First-principles data

the reactant complex of the gas-phase protolysis WBr5 + N2H4 → W(NH2NH)Br4 + HBr, doublet by ωB97X-D3(BJ) => H–Br distance (bond formed in the reaction) 2.62 angstrom, Mayer bond order (MBO) of the H–Br bond created during the reaction 0.03